First-principles data

Crystal & System & Theory & Remark & Result \\
\hline
peroxide defect formed by hole self-trapping (charge state +2) in amorphous In-Ga-Zn-O (In:Ga:Zn = 10:1:1) & on atoms within a few Å of an O site at the top of the valence band, originally bonded to Zn at 1.99 Å, In at 2.00 Å, In at 2.05 Å & r2SCAN & a learned potential made the glass; not checked against measurements, and a related check on crystals missed; a single hole may be bound too weakly; one site in one model; includes a lasting rearrangement of the glass; a lower form of another sort isn't counted; the holes would rather be in the valence band & U_eff -0.06 eV \\
interstitial H near the interface of SiO2 on Si0.75Ge0.25(110) strained to Si & 5.2 Å into the amorphous SiO2 from interface 2, bonded to 1 O at charge +1, bonded to 1 Si at charge -1 & r2SCAN & one site in one model; the same calculation in HSE06 missed its lab check & defect effective U parameter centered on charge state 0 -0.98 eV \\
an O vacancy near the interface of amorphous Al2O3 on amorphous SiO2 & 2.6 Å into the amorphous Al2O3 from interface 1, at a site bonded to 3 Al & HSE06 & one site in one model; not converged with the cell's size; this method missed its lab check & defect effective U parameter centered on charge state -1 -1.06 eV \\
interstitial O in amorphous In-Ga-Zn oxide (In:Ga:Zn = 5:1:6) & at a site where it rests at charge 0 as a peroxide ion, with O bonded to Zn at 2.15 Å, In at 2.26 Å, Zn at 2.45 Å, and O bonded to Zn at 2.01 Å, In at 2.23 Å, Ga at 2.32 Å & HISS & a learned potential made the glass; not checked against measurements, and a related check on crystals missed; a single hole may be bound too weakly; one site in one model; includes a lasting rearrangement of the glass & U_eff -1.84 eV \\
Al2O3/GaN(0001) interface with a nearby oxygen vacancy & 3.1 Å into the amorphous Al2O3 from interface 1, the Ga face, (0001), of GaN against Al2O3, at a site bonded to 3 Al & r2SCAN & one site in one model; not converged with the cell's size; a lower structure may be missing; the same calculation in HSE06 missed its lab check & defect effective U parameter centered on charge state +1 -0.33 eV \\
H interstitial defect near the Al2O3–Al0.25Ga0.75N(0001) interface & 3.8 Å into the amorphous Al2O3 from interface 1, the Ga face, (0001), of Al0.25Ga0.75N against Al2O3, bonded to 1 O at charge +1, bonded to 2 Al at charge -1 & HSE06 & one site in one model; its depth differs with its charge; this method missed its lab check & defect effective U parameter centered on charge state 0 -3.19 eV \\
Si dangling bond with mixed back-bonding (two C, one N) near nitrided-SiO2-covered 4H-SiC(11-20) & 0.7 Å into the 4H-SiC from interface 2 & r2SCAN & one site in one model; the same calculation in HSE06 failed its lab check & defect effective U parameter centered on charge state 0 1.44 eV \\
N vacancy close to the Si3N4/GaN interface for the two polar orientations of GaN & 3.9 Å into the GaN from interface 1, the Ga face, (0001), of GaN against Si3N4, at a site bonded to 4 Ga & HSE06 & one site in one model; this method missed its lab check & defect effective U parameter centered on charge state +2 -0.10 eV; defect effective U parameter centered on charge state +1 2.41 eV; defect effective U parameter centered on charge state 0 0.28 eV \\
N_O defect in a-In-Zn-O (In/Zn = 2/1) & at an O site originally bonded to Zn at 2.07 Å, Zn at 2.10 Å, In at 2.17 Å, In at 2.32 Å & HSE06 (relaxed in HSE06) & a learned potential made the glass; not checked against measurements, and a related check on crystals missed; one site in one model & U_eff -0.03 eV \\
Si3N4/Si(001) interface with a nearby nitrogen vacancy & 0.3 Å into the amorphous Si3N4 from interface 1, at a site bonded to 3 Si & HSE06 & one site in one model; a nearby site is lower; a lower state of another sort isn't counted; the carrier is trapped on other atoms nearby; the defect moves or rebonds away from this site; not converged with the cell's size; this method missed its lab check & defect effective U parameter centered on charge state 0 0.45 eV \\
interstitial O2 in low-density a-InGaZnO4 (5.53 g/cm³) & at a site beside a void where it rests at charge 0 as a triplet O2 molecule, with O bonded to no metal, and O bonded to Zn at 2.28 Å & HSE06 & a learned potential made the glass; not checked against measurements, and a related check on crystals missed; one site in one model & U_eff 0.66 eV \\
N_O defect in a-In-Ga-O (In/Ga = 2/1) & at an O site originally bonded to Ga at 1.92 Å, Ga at 1.94 Å, In at 2.06 Å & r2SCAN & a learned potential made the glass; not checked against measurements, and a related check on crystals missed; a single hole may be bound too weakly; one site in one model; in a larger cell the conduction band may take its electrons & U_eff -0.11 eV \\